DFT results

r2SCAN+rVV10 run on hydroxylated monoclinic HfO2(-111), with 2.3 terminal OH and 2.3 bridging OH per nm², surface O atom (bonded to 2 H and Hf; donating an H bond to O; 0.1 Å above the adsorbate-free surface's top heavy atom) beside intact adsorbed ZrCl4, coverage 0.76 per nm² (remark: at best metastable, as a reacted form is lower; a bond of the surface opens) finished: shortest bond length O-H = 0.96 Å, longest bond length O-H = 0.99 Å, bond length O-Hf = 2.26 Å, hydrogen-bond length from H to its acceptor (donated to O) = 1.74 Å
r2SCAN+rVV10 run on hydroxylated monoclinic ZrO2(-111), with 4.5 bridging OH per nm², surface O atom (bonded to 2 H and Zr; donating an H bond to O; 0.5 Å above the adsorbate-free surface's top heavy atom) beside reacted EtCOOH (split into C3H5O2 (on Zr) and H (on O)), coverage 0.75 per nm² (remark: other products may be lower) finished: shortest bond length O-H = 0.97 Å, longest bond length O-H = 1.02 Å, bond length O-Zr = 2.28 Å, hydrogen-bond length from H to its acceptor (donated to O) = 1.58 Å